Calculated properties

Pb₃S₂Se (P3̄m1) | PBEsol | formation energy from the elements: -0.55 eV/atom